Calculations on MnNiSTe in R3m with rVV10 yield a ΔH_f of -0.33 eV per atom.